DFT results

Compound  Theory  Remark  Thermodynamic threshold energy at 0 K [eV]
dissociative electron attachment to gas-phase Al(SiH₃)Cl producing AlCl⁻ and SiH₃  B2GP-PLYP-D3(BJ)//ωB97X-D3(BJ)  not checked against measurements  0.94